hydrogen-passivated Si(100)-2×1 surface with a single H on every dimer atom, C atom (in C2HF3O2; bonded to 2 O and C, and to Si of the surface) of reacted CF3COOH (inserted into a surface Si-Si bond), 0.85 nm⁻² coverage by r²SCAN ΔSCF on r²SCAN+rVV10 geometries (remark: other products may be lower) → carbon 1s ionisation energy referred to the adsorbate-free surface's vacuum level after calibration against a single measured line 292.52 eV
the aqueous cleavage of the Ga-As bond of GaCl2(H2O)-AsH2 (a cluster model of GaAs) by HF, 3 further explicit waters, etchant at 1 mol/L, a path on which the metal first binds the new group by ωB97M-V/C-PCM//B3LYP-D4 (remark: this method missed its lab check; the change with temperature is unreliable; the metal has fewer neighbors than in many solids, so may react far more easily than its film; the metal may hold too few waters; ωB97M-V's barriers on metals are below measured ones) → log10 of the per-bond transition state theory rate in s⁻¹ at 80 °C in 1 M etchant 2.6
Cr(acac)3 on hydroxylated α-Al<sub>2</sub>O<sub>3</sub>(0001) (15.3 bridging OH/nm²), associative (non-dissociative) adsorption at 0.73 nm⁻² by HSE06-D3//r²SCAN+rVV10 (remark: not checked against measurements) → adsorption energy (negative if bound) -1.12 eV
diamond-cubic Ge, Y at a substitutional site (YGe), defect charge -1, Y in a relaxed off-site position, scattering by free carriers excluded, 1e20 defects per cm³ by r²SCAN + T-matrix and Boltzmann transport (remark: this method missed its lab check on dopants that give free carriers; rough, as an atom is too loosely held to be harmonic) → relative decrease in lattice thermal conductivity κ<sub>L</sub> at room temperature 66 %, Δ(1/κ) at room temperature 32 m K/kW
gaseous Si(CH2Ph)(OMe)3, name: (benzyl)trimethoxysilane by binary-encounter-Bethe (BEB) theory on Hartree-Fock orbitals with an ωB97M-V threshold (remark: not checked against measurements) → total ionisation cross section σ<sub>ion</sub> for 70 eV electrons 29.4 Å², total ionisation cross section σ<sub>ion</sub> for 100 eV electrons 29.1 Å², total ionisation cross section σ<sub>ion</sub> for 200 eV electrons 23.6 Å², total ionisation cross section σ<sub>ion</sub> for 500 eV electrons 14.1 Å², total ionisation cross section σ<sub>ion</sub> for 1000 eV electrons 8.60 Å²
reaction Ti(CH3CH(CH3)O)2N* → Ti(CH3CH(CH3)O)2* + N* on N/Ti-terminated TiN(100) by rev-vdW-DF2 (remark: this method missed its lab check) → intrinsic activation energy of the surface step, from the adsorbed reactant 2.68 eV
HI adsorbed on Mo(110) by r²SCAN+rVV10//rev-vdW-DF2 (remark: the same calculation in rev-vdW-DF2 missed its lab check on binding energies; some starts fell apart, so it may be short-lived) → harmonic ΔG<sub>ads</sub> at 200 °C, 10 Pa 0.09 eV, harmonic ΔG<sub>ads</sub> at 300 °C, 10 Pa 0.31 eV, harmonic ΔG<sub>ads</sub> at 400 °C, 10 Pa 0.53 eV
rock-salt MgO, vacant Mg site (VMg), charge +1, spin 3/2, about C2v symmetry, nucleus: O with 5 Mg at 2.01 to 2.05 Å, 3.07 Å from the atom with the most spin by HSE06 hybrid DFT (remark: HSE06, which gave the structure, may spread the hole too far) → isotropic hyperfine interaction with the oxygen-17 nucleus -1.21 MHz, anisotropic part b of the ¹⁷O hyperfine interaction (A∥ = a<sub>iso</sub> + 2b) 1.39 MHz, net spin within the atom's Voronoi cell 0.045 electrons, s contribution to the site's PAW-sphere spin magnetisation 0.001 electrons, p-projected spin magnetization within the atom's PAW sphere 0.041 electrons
α-cristobalite SiO<sub>2</sub>(101) surface with 4.9 single silanol groups per nm², O atom (in C5H13O2Si; bonded to C and Si; accepting an H bond from O; one of 2 alike) of the adsorbed product of the step O-H* + Si(nPr)(OMe)3 → O-Si(nPr)(OMe)2* + MeOH, 0.61 nm⁻² coverage by PBEsol ΔSCF on r²SCAN+rVV10 geometries (remark: not checked against measurements; the product may have lower forms) → core-level O 1s binding-energy shift (relative to O bonded to C and Si in gaseous Si(nPr)(OMe)3) 0.45 eV
rocksalt MgO with 4 Mg replaced by Be in a supercell of 16 formula units, one quasi-random cell, (001) film at +2% biaxial strain, space group P1, pseudocubic axes a ≤ b, single domain at 0 K and fixed strain by GGA-PBEsol (remark: the same calculation in r2SCAN+rVV10 missed its lab check; r2SCAN+rVV10 misses the rise in permittivity seen in real (Be,Mg)O films) → smallest principal value of the zero-frequency dielectric tensor 8.95, intermediate principal static dielectric constant 10.9, largest principal static dielectric constant 12.5
otherwise H-covered (11-20) surface of 4H-SiC, reaction SiH2(g) → SiH2* (addition to dangling bonds; the Si atom bridges the two sites) at two bonded surface atoms (bare Si and bare C), 1.07 nm² surface cell by r²SCAN+rVV10 (remark: a structure isn't fully relaxed) → difference in zero-point energy between the product and the separated reactants (product minus reactants) 0.20 eV
gaseous SiCl2(OEt), name: dichloro(ethoxo)silicon by PBE0-D3(BJ)//ωB97X-D3(BJ) (remark: not checked against measurements) → vertical ionisation energy (VIE) 8.53 eV, adiabatic ionization energy (AIE) 7.23 eV, vertical electron affinity 1.23 eV, AEA 2.42 eV, vertical photodetachment energy of the anion 3.38 eV
amorphous InGaZnO_x (In/Ga/Zn molar ratio 4/2/3), O atom (neighbours Ga at 1.93 Å (which has 5 O), Zn at 1.98 Å (4 O), In at 2.20 Å (6 O), In at 2.26 Å (5 O); 2.48 Å from the defect) at an O vacancy holding one H (charge +1; as H on metal; the missing O was bonded to 3 In and 1 Zn; nearest metals In at 2.1 Å, In at 2.3 Å, Zn at 2.3 Å, In at 2.4 Å and Zn at 3.2 Å) by HSE06 on r²SCAN geometries (remark: such values missed their lab check; a learned potential made the glass; the sign means little, as η is near 1) → C_Q(¹⁷O) 2.41 MHz, asymmetry parameter η of the electric field gradient tensor 0.97
low-density a-InGaZnO<sub>4</sub> (ρ = 4.75 g/cm³), O atom (neighbours Ga at 1.84 Å (which has 3 O), In at 2.12 Å (5 O), In at 2.13 Å (6 O); 2.94 Å from the defect) at an O vacancy (charge 0; the missing O was bonded to 2 Ga and 1 Zn; nearest metals Zn at 1.3 Å, Ga at 1.6 Å, Ga at 1.7 Å, Ga at 3.5 Å and In at 3.8 Å) by r²SCAN with a full core hole (remark: such values missed their lab check; a learned potential made the glass) → shift in the O K-edge absorption threshold with respect to the same atom without the defect -0.38 eV, O K-edge NEXAFS centroid shift referenced to the same atom without the defect 0.16 eV
ZrAl (space group No. 63), Al_Zr-V_Zr pair by RPBE (remark: the same calculation in r2SCAN missed its lab check on diffusion in compounds; its lowest form is Al vacancy plus 2 × Al on Zr's site) → effective formation energy at 300 °C and exact stoichiometry 3.60 eV
HfF<sub>4</sub>(100), reaction Hf* + F* + CH3OH(g) → Hf(OCH3)* + HF(g) at a top Hf atom (originally bonded to 6 F), 1.52 nm² surface cell by RPBE//r²SCAN+rVV10 (remark: not checked against measurements) → ΔE<sub>rxn</sub> for the ligand-uptake step 0.15 eV
SiO<sub>2</sub>/Si(001) stack, O atom (bonded to 2 Si at 1.64 to 1.66 Å with an angle of 134°; 2.7 Å from the defect's centre; 3.1 Å into the amorphous SiO2 from the interface) at an O vacancy (charge 0; 5.3 Å into the amorphous SiO2 from the interface) in a stack by r²SCAN ΔSCF on HSE06 geometries (remark: atoms' shifts narrowly missed their lab check; one small model of the interface) → O 1s XPS peak shift toward higher binding energy from the average position inside the amorphous SiO<sub>2</sub> before the defect is introduced -0.52 eV
the reaction CH3NCH(O)O* → CH3NCHO* + O* on Cu(111) by optB88-vdW//rev-vdW-DF2 (remark: the same calculation in rev-vdW-DF2 missed its lab check) → intrinsic activation energy of the surface step, from the adsorbed reactant 0.16 eV
amorphous InGaZnO_x (In/Ga/Zn molar ratio 1/1/2), Zn atom (bonded to 3 O; to 4 O without the defect; 2.57 Å from the defect) at an O vacancy holding two H (charge 0; as two H on metals; the missing O was bonded to 1 In and 3 Zn; nearest metals Zn at 1.8 Å, In at 2.1 Å, Zn at 2.1 Å, Zn at 2.6 Å and Zn at 3.5 Å) by LAK on r²SCAN geometries (remark: such values missed their lab check; a learned potential made the glass) → zinc-67 quadrupolar coupling C_Q 49.5 MHz
F on O's site in amorphous In-Ga oxide (In:Ga = 3:1), mean over 3 sites with 1 In + 1 Ga around the defect's anion, Fermi level at the conduction band minimum, against ½F2 and ½O2 by HSE06 hybrid DFT (remark: a learned potential made the glass; not checked against measurements; some sites trap no further electrons) → charged-state formation energy (q = +1) -1.18 eV
formation of the WF<sub>2</sub>⁺/F⁻ ion pair in electron collisions with free WF<sub>3</sub> molecules by ωB97M-V//ωB97X-D3(BJ) (remark: not checked against measurements; a ground state's spin is unsure) → reaction threshold energy from thermochemistry at 0 K 10.53 eV
the reaction SiH3SiH2SiH2* → SiH3SiH2* + SiH2* on Si-terminated Mo5Si3(110) by r²SCAN+rVV10//rev-vdW-DF2 (remark: not checked against measurements; a bond is so stretched that an adsorbate may be little more than its pieces) → ΔE of reaction with adsorbates at infinite separation -0.34 eV
amorphous InGaZnO_x (In/Ga/Zn molar ratio 2/1/2), O atom (bonded to 1 Ga and 3 Zn; 2.71 Å from the defect) at an O vacancy holding two H (charge +2; as one H on metal and a hydroxyl; the missing O was bonded to 1 In, 1 Ga and 2 Zn; nearest metals Zn at 1.8 Å, Zn at 2.0 Å, Ga at 2.2 Å, In at 2.9 Å and Zn at 3.3 Å) by HSE06 on r²SCAN geometries (remark: such values missed their lab check; a learned potential made the glass) → C_Q(¹⁷O) -3.86 MHz
polar orthorhombic (Pca21) ZrO<sub>2</sub> with Cr on 6.25% of the cation sites and compensating vacancies on 1.56% of the O sites, unstressed, disorder represented by a single Zr<sub>30</sub>Cr<sub>2</sub>O<sub>63</sub> quasirandom cell by r²SCAN+rVV10 → mass density 5.933 g/cc, effective polar phonon frequency 308 1/cm
gas-phase dissociative ionization e⁻ + SiMe2(OH)2 → SiMe2(OH) + OH⁺ + 2 e⁻ by B2GP-PLYP-D3(BJ)//ωB97X-D3(BJ) (remark: not checked against measurements) → reaction threshold energy from thermochemistry at 0 K 18.62 eV
single Mn atom on freestanding 1T-PtSe<sub>2</sub> monolayer with one Se vacancy in the top Se layer by rev-vdW-DF2 on r²SCAN+rVV10 geometries (remark: the same calculation in r2SCAN+rVV10 missed its lab check) → binding energy at the most stable site, relative to the free atom (positive = bound) 3.99 eV, relative energy of the deepest site (zero: adatom on pristine sheet) -2.08 eV
CuAu-I ordered InGaAs2 (space group P-4m2), Pt on Ga's site, net spin 1 μB at charge 0 and 0 μB at charge -1 by HISS (remark: such barriers missed their lab check, and real ones can be far lower) → height of the crossing point above the initial-state minimum in the configuration coordinate diagram, electron capture at q = 0 0.09 eV, nonradiative electron capture barrier in the Marcus approximation, charge state 0 before capture 0.04 eV, E<sub>b</sub> (Marcus), hole capture, q = -1 0.22 eV
gaseous GeMe3(NCO), name: (isocyanato)trimethylgermane by binary-encounter-Bethe (BEB) theory on Hartree-Fock orbitals with an ωB97M-V threshold (remark: not checked against measurements) → total electron-impact ionization cross section at the peak 15.5 Å², electron kinetic energy at the ionisation cross-section peak (E<sub>peak</sub>) 78 eV
short-circuited Ru(0001)/Hf<sub>0.5</sub>Zr<sub>0.5</sub>O<sub>2</sub>(111)/Ru(0001) capacitor with a polar Pca2_1 film, 6 cation planes thick, ordered alloy, hcp Ru strained to fit the film, abrupt single-domain model, polarization counted from cubic fluorite, with Si in place of all the outermost cations at its top interface, polarized away from the top interface, planes counted from the interface that the polarization points away from by r²SCAN+rVV10 (remark: not checked against measurements; the film became distorted at an interface) → Bader charge averaged over the cations in cation plane 1 2.99 e, Bader charge averaged over the cations in cation plane 2 2.67 e, Bader charge averaged over the cations in cation plane 3 2.67 e, Bader charge averaged over the cations in cation plane 4 2.67 e, Bader charge averaged over the cations in cation plane 5 2.67 e, Bader charge averaged over the cations in cation plane 6 2.52 e
PtIn<sub>2</sub> (space group No. 225), relaxed using the r2SCAN functional by GGA-PBEsol → mean Fermi velocity v<sub>F</sub> 11.7 ×10⁵ m/s
bare Co(0001), reaction MoCl5 → MoCl5* (between the inhibitors) at a full inhibitor layer of acetic acid (bound by AcOH → C2H3O2* + ½ H2; 6.8 per nm²), less one molecule per cell,, 1.47 nm² cell by r²SCAN+rVV10 (remark: not checked against measurements; other bonds change too; the inhibitors move aside, over an unknown barrier) → reaction energy from the separated reactants to the adsorbed products -2.98 eV
t-Hf<sub>0.5</sub>Zr<sub>0.5</sub>O<sub>2</sub> (110) slab in vacuum (P42/nmc, 6 cation layers), Miller indices referred to a 3.6 × 3.6 × 5.2 Å cell, alternating Hf and Zr planes, 2 NH<sub>3</sub> adsorbed per 26 Å² cell on each surface by one-shot HSE06 on r²SCAN+rVV10 orbitals and geometries (remark: not checked against measurements) → total energy of the corresponding bulk phase relative to the bulk m-phase (P21/c) 125.9 meV per cation